Calculated properties

Crystal; Functional; Binding of CH3CN [kJ/mol]; Density [g/cm³]; Largest sphere that passes [Å]
Si site in FER silica zeolite containing 4 Ge; r²SCAN-D4; 72.0; 2.15; 3.7